GGA-PBEsol predicts that RhIrTi in P2/c has a lattice parameter a of 5.362 angstrom, a b-axis length of 7.722 angstrom, a length of lattice vector c of 8.511 angstrom, a mass per unit volume of 13.40 g/cm³, a mean nearest-neighbour distance of 2.641 angstrom and a conventional unit cell angle β of 105.2 deg.
r²SCAN gives Cd₃SSe₂ in Cc an average distance d_avg from Cd to the 4 nearest atoms of 2.621 angstrom.
HSE predicts that Ga₂NP in P4̄m2 has a calculated largest gap near EF of 1.488 eV and a calculated E_gap (HOMO-LUMO) of 1.488 eV.
HISS gives the (010) surface plane of strontium zirconium selenide (SrZrSe₃) in Pnma (3.9 Å slab) (remark: doubtful: it includes the strain energy of another functional's geometry) a surface formation energy of 0.4 J/m^2.
HSE gives a CdLi₂SiS₄(100) slab in I4̄ (14.0 Å slab) an electron affinity χ of 2.6 eV.
HISS predicts that a CuZr₂Hf(110) slab in P4/mmm (6.7 Å slab) (remark: doubtful: it includes the strain energy of another functional's geometry) has a surface formation energy of 1.8 J/m^2.
HISS gives a SnPb₃Se₃Te(110) slab in P4mm (9.4 Å slab) a calculated bandgap energy of 0.6 eV.
r²SCAN gives La substituting for Y (site 3 of 3) in Mg4Y5Ag in P4/mmm (1 in 20) a lattice parameter a of 3.781 angstrom, a length of lattice vector c of 18.90 angstrom, a mean dopant-site bond length (CN = 14) of 3.513 angstrom and a change in average atomic volume of 0.685 %.
r²SCAN predicts that a neutral Ti vacancy (next to 4 Al and 8 Ti) in Ti4CuAl in P4/mmm (24-atom cell) has a mean density of states in a window of roughly ±0.4 eV centred on EF of 0.843 states/eV per atom.
r2SCAN+rVV10+SOC predicts that ZnLiNaSe₂ in C2/m (remark: doubtful: it includes the strain energy of another functional's geometry) has a ΔEf of -1.1 eV per atom.
LDA gives a Mg₂K₂Si₂O₇(101̄0) slab in P3̄1m (4.4 Å slab) an ionization potential of 4.1 eV.
HSE predicts that neutral Vac_W (site 2 of 2) in WNbCN in Cm (supercell of 24 atoms) has a mean density of states in a window of roughly ±0.4 eV centred on EF of 0.215 states/eV per atom.
SG4 gives FeWV₂ in Fm3̄m an elastic stiffness coefficient c44 of 99.64 GPa, a Poisson's ratio (Voigt–Reuss–Hill average) of 0.296, a longitudinal wave speed cL in a polycrystal of 6.130 km s⁻¹, a transverse wave speed cT in a polycrystalline solid of 3.298 km s⁻¹ and an elastic Debye temperature θD of 468.2 K.
r²SCAN gives Ga₂Mg₃Ba in P1̄ a lattice parameter a of 4.608 angstrom, a b-axis length of 8.610 angstrom and a length of lattice vector c of 8.774 angstrom.
r2SCAN+SOC predicts that a CuSr₂Ba(112̄0) slab in R3̄m (6.5 Å slab) (remark: doubtful: it includes the strain energy of another functional's geometry) has a surface formation energy of 0.5 J/m^2.
GGA-PBEsol predicts that PuB12 in Fm-3m has a mean density of states in a window of roughly ±0.4 eV centred on EF of 0.256 states/eV per atom, a spin polarization near the Fermi level of 29.60 % and a largest single-site spin moment (m_max) of 3.983 μ_B.
HSE gives the (11-20) surface of LiSrP in P63/mmc (8.7 Å film) a mean nearest-neighbour distance of 2.629 angstrom, a separation of the film's two opposite outermost atomic planes of 6.993 angstrom and a shortest interatomic distance of 2.335 angstrom.
r²SCAN predicts that Zr substituting for Ti in MnTiVSe4 in P1 (1 in 4) has a total spin moment per cell of 0.001 μ_B and a largest single-site spin moment (m_max) of 4.361 μ_B.
LDA gives the (001) surface of MnAlSi in P4/nmm (17.1 Å film) (remark: doubtful: it includes the strain energy of another functional's geometry) a surface formation energy of 1.9 J/m^2.
mBEEF gives a neutral V vacancy (next to 8 V) in V3Mo in Fm-3m (32-atom cell, V-rich) (remark: doubtful: it includes the strain energy of another functional's geometry) an energy of formation of 2.8 eV.
GGA-PBEsol predicts that Sn_Ti (site 3 of 4) in Ti₄HfC₂N₃ in R3m (1-in-16 replacement) has a substitution energy of 6.3 eV.
HSE predicts that the (10-10) surface of LaRhIn in P-62m (19.6 Å film) (remark: doubtful: it includes the strain energy of another functional's geometry) has a surface formation energy of 1.0 J/m^2.
TM gives Al₄GaCu₇ in P1̄ a mean density of states in a window of roughly ±0.4 eV centred on EF of 0.228 states/eV per atom.
r²SCAN predicts that a Ga₅NP₃As(112̄0) slab in R3m (3.8 Å slab) has a mean nearest-neighbour distance of 2.165 angstrom, a separation of the film's two opposite outermost atomic planes of 2.742 angstrom and a shortest interatomic distance of 1.865 angstrom.